{"compound": "Ba13Au14Bi14", "space_group": "P-3", "method": "r2SCAN, with the LDA for the positron", "bulk positron lifetime [ps]": 340}
{"compound": "lithium nickel oxide (Li₂Ni₆O₇)", "space_group": "Fm-3m, #225", "method": "two-component LDA", "bulk positron lifetime [ps]": 111}
{"compound": "tungsten beryllium boride (W₃BeB₃)", "space_group": "Cmcm, #63", "method": "r2SCAN, with the LDA for the positron", "bulk positron lifetime [ps]": 97}
{"compound": "Al₁₈AsN₁₇", "space_group": "Fmm2, #42", "method": "r2SCAN, with the LDA for the positron", "bulk positron lifetime [ps]": 154}
{"compound": "potassium scandium zirconium nitride (KSc₆Zr₂N₉)", "space_group": "P-3m1, #164", "method": "r2SCAN, with the LDA for the positron", "bulk positron lifetime [ps]": 167}
{"compound": "CoPdO₂ delafossite", "system": "vacancy: Pd", "method": "two-component LDA", "bulk positron lifetime [ps]": 119, "positron weight inside a 2 Å radius of the palladium vacancy centre [%]": 72}
{"compound": "trirutile Ta₂VO₆", "method": "r2SCAN, with the LDA for the positron", "bulk positron lifetime [ps]": 158}
{"compound": "sodium lithium molybdenum selenide (Na₃LiMo₆Se₈)", "space_group": "P-1, #2", "method": "r2SCAN, with the LDA for the positron", "bulk positron lifetime [ps]": 222}